First-principles data

Formula  Space group  Case  Theory  Remark  Result  experiment
In2Ga2AlAs5  Cm  -  MACE-MPA-0 (machine-learned potential)  -  ΔEf -0.32 eV/atom  -
Ca₂Cd₆GeSi  P4mm  -  PET-MAD-S 1.6 (machine-learned potential)  -  ΔEf -0.17 eV/atom  -
MoReS₄  Cm  2D slab, 1-layer slab  vdW-DF-cx  -  DOS within ~0.2 eV of EF 0.496 states/eV per atom  -
t-HfO₂  -  (100) surface, 5.4 Å slab  DFT (r2SCAN)  -  EA 1.97 eV  HfO2 (phase not stated): electron affinity = 2.5 eV
MoSi₂Ti  P2₁/m  -  PET-OMAD-S (machine-learned potential)  doubtful: it relaxed to a cell whose proportions differ from the given one's by over 8%  ΔEf -0.63 eV/atom  -
SSb₄Se₃Te₂  Pm  -  PBE+D3(BJ)  -  average volume per atom 27.4 Å³ per atom  -
hexagonal close-packed Rh  -  (0001) surface, 15.2 Å slab  rSCAN  -  electron work function 5.31 eV  Rh (fcc, Fm-3m): work function = 4.98 eV (298 K)
thortveitite (O₇Sc₂Si₂)  -  (110) surface, 10.1 Å slab  DFT-PBEsol  -  calculated band gap 4.20 eV  -
Al2TaNbO8  Cm  -  MACE-MPA-0 (machine-learned potential)  doubtful: the cell and its end members may not have kept one structure  alloy formation enthalpy from the Cmc21 parent compounds AlTaO₄ and AlNbO₄ 1.957 meV/atom  -
GaIn₃N₄  P3m1  V_N⁰ (site 1 of 4), periodic cell with 32 atoms  DFT-PBEsol  -  mean outward NN displacement Δr around the defect -0.070 Å; max. displacement of host atoms 0.082 Å  -
2H-Se₂W  -  In_W, 1/8 substitution  DFT (LDA)  doubtful  cell spin magnetic moment 0.030 μ_B; maximum atom-resolved spin moment 0.004 μ_B  -
Hf2TaNbN4  P3m1  neutral Ta-on-Nb antisite, 32-atom cell, from the pure elements  PET-OMat-S (machine-learned potential)  -  defect formation enthalpy ΔHf -0.09 eV  -